formula; symmetry; theory; remark; result
DyCuSn; P6_3mc; hybrid DFT (HSE06); -; "σ/τ at zero doping and T = 300 K 99 ×10¹⁸ per Ω m s; σ/τ at zero doping and T = 600 K 99 ×10¹⁸ per Ω m s; σ/τ at zero doping and T = 900 K 100 ×10¹⁸ per Ω m s"
Ba4RhSbO8; Cmmm; r2SCAN + spin-orbit coupling; The undoped crystal's own electrons and holes change the coefficient by 10 μV/K or more up to 10¹⁹ per cm³ at 600 K and up to 10²⁰ at 900 K, and the second set's often at heavier doping and lower temperature too. Those values, of which some even have their sign reversed, hang on the gap, and on giving electrons and holes the same relaxation time. r2SCAN usually makes a gap too narrow. HSE06 gives these bands a gap of 1.84 eV; "intrinsic a-axis conductivity per unit relaxation time (σ_a/τ) at T = 300 K 0.00045 ×10¹⁸ per Ω m s; intrinsic a-axis conductivity per unit relaxation time (σ_a/τ) at T = 600 K 0.15 ×10¹⁸ per Ω m s; intrinsic a-axis conductivity per unit relaxation time (σ_a/τ) at T = 900 K 1.3 ×10¹⁸ per Ω m s; b-axis electrical conductivity per relaxation time σ/τ of the undoped material at 300 K 5.7e-05 ×10¹⁸ per Ω m s; b-axis electrical conductivity per relaxation time σ/τ of the undoped material at 600 K 0.012 ×10¹⁸ per Ω m s; b-axis electrical conductivity per relaxation time σ/τ of the undoped material at 900 K 0.067 ×10¹⁸ per Ω m s"
half-Heusler TiCoSb; F-43m; r2SCAN + spin-orbit coupling; The undoped crystal's own electrons and holes change the coefficient by 10 μV/K or more up to 10¹⁸ per cm³ at 900 K, and the second set's often at heavier doping and lower temperature too. Those values hang on the gap, and on giving electrons and holes the same relaxation time. HSE06 gives these bands a gap of 1.40 eV; "σ/τ at zero doping and T = 600 K 0.00023 ×10¹⁸ per Ω m s; σ/τ at zero doping and T = 900 K 0.021 ×10¹⁸ per Ω m s"
SnS; P-1; r2SCAN + spin-orbit coupling; The undoped crystal's own electrons and holes change the coefficient by 10 μV/K or more up to 10¹⁸ per cm³ at 900 K, and the second set's often at heavier doping and lower temperature too. Those values hang on the gap, and on giving electrons and holes the same relaxation time. r2SCAN usually makes a gap too narrow. HSE06 gives these bands a gap of 0.99 eV; "conductivity-to-relaxation-time ratio (undoped, most conductive direction, 600 K) 0.0059 ×10¹⁸ per Ω m s; conductivity-to-relaxation-time ratio (undoped, most conductive direction, 900 K) 0.13 ×10¹⁸ per Ω m s; electrical conductivity divided by relaxation time (undoped, second-best conducting axis, 600 K) 0.0033 ×10¹⁸ per Ω m s; electrical conductivity divided by relaxation time (undoped, second-best conducting axis, 900 K) 0.067 ×10¹⁸ per Ω m s; intrinsic conductivity per relaxation time σ/τ at 600 K along the least conductive axis 0.0015 ×10¹⁸ per Ω m s; intrinsic conductivity per relaxation time σ/τ at 900 K along the least conductive axis 0.032 ×10¹⁸ per Ω m s"
TlGaSe2; I4/mcm; r2SCAN + spin-orbit coupling; The undoped crystal's own electrons and holes change the coefficient by 10 μV/K or more up to 10¹⁸ per cm³ at 600 K and up to 10¹⁹ at 900 K, and the second set's often at heavier doping and lower temperature too. Those values hang on the gap, and on giving electrons and holes the same relaxation time. r2SCAN usually makes a gap too narrow. HSE06 gives these bands a gap of 0.73 eV; "intrinsic a-axis conductivity per unit relaxation time (σ_a/τ) at T = 300 K 3.6e-05 ×10¹⁸ per Ω m s; intrinsic a-axis conductivity per unit relaxation time (σ_a/τ) at T = 600 K 0.020 ×10¹⁸ per Ω m s; intrinsic a-axis conductivity per unit relaxation time (σ_a/τ) at T = 900 K 0.21 ×10¹⁸ per Ω m s; conductivity-to-relaxation-time ratio (undoped, c direction, 300 K) 3.1e-05 ×10¹⁸ per Ω m s; conductivity-to-relaxation-time ratio (undoped, c direction, 600 K) 0.020 ×10¹⁸ per Ω m s; conductivity-to-relaxation-time ratio (undoped, c direction, 900 K) 0.24 ×10¹⁸ per Ω m s"
SbS2; C2/m; r2SCAN + spin-orbit coupling; The undoped crystal's own electrons and holes change the coefficient by 10 μV/K or more up to 10¹⁹ per cm³ at 900 K, and the second set's often at heavier doping and lower temperature too. Those values hang on the gap, and on giving electrons and holes the same relaxation time. r2SCAN usually makes a gap too narrow. HSE06 gives these bands a gap of 1.34 eV; "σ/τ at zero doping and T = 600 K 0.0014 ×10¹⁸ per Ω m s; σ/τ at zero doping and T = 900 K 0.058 ×10¹⁸ per Ω m s"
Mg2Rh5GaB2; P4/mbm; r2SCAN + spin-orbit coupling; The undoped crystal's own electrons and holes change the coefficient by 10 μV/K or more up to 10²¹ per cm³ at 300 K, up to 10²¹ at 600 K and up to 10²¹ at 900 K, and the second set's often at heavier doping and lower temperature too. Those values hang on the overlap, and on giving electrons and holes the same relaxation time. r2SCAN can close a real gap; "σ/τ at zero doping and T = 300 K 320 ×10¹⁸ per Ω m s; σ/τ at zero doping and T = 600 K 320 ×10¹⁸ per Ω m s; σ/τ at zero doping and T = 900 K 320 ×10¹⁸ per Ω m s"
AsS2; C2; r2SCAN + spin-orbit coupling; -; "conductivity-to-relaxation-time ratio (undoped, most conductive direction, 900 K) 0.00012 ×10¹⁸ per Ω m s; electrical conductivity divided by relaxation time (undoped, second-best conducting axis, 900 K) 0.00011 ×10¹⁸ per Ω m s; intrinsic conductivity per relaxation time σ/τ at 900 K along the least conductive axis 3.6e-05 ×10¹⁸ per Ω m s"